DFT results

With HSE06 ΔSCF on r2SCAN+rVV10 geometries, we obtain for a surface Hf atom (bonded to 6 O, and to N of the adsorbate; 0.9 Å below the adsorbate-free surface's top heavy atom; one of 3 alike) beside the adsorbed product of the step Sn(NMe2)4 → Sn(NMe2)3* + NMe2* on bare monoclinic-phase HfO2 (-111) substrate (adsorbate coverage of 0.76 per nm²) (remark: its lab check passed, but had no case like this; the product may have lower forms; less sure for a transition metal in a compound) a Hf 4f7/2 chemical shift referenced to the substrate's own Hf 4f7/2 line of 0.06 eV.